InP (F-43m) with Tl on 3.12% of the In sites (6.1×10²⁰ cm⁻³), periodic array of neutral dopants, at the undoped r2SCAN+rVV10 lattice, site symmetry -43m by r²SCAN (remark: not checked against measurements) => average distance from Tl to its nearest neighbors 2.592 Å, off-site displacement of the thallium atom 0.00 Å, average first-shell distance around the replaced atom in the undoped lattice 2.549 Å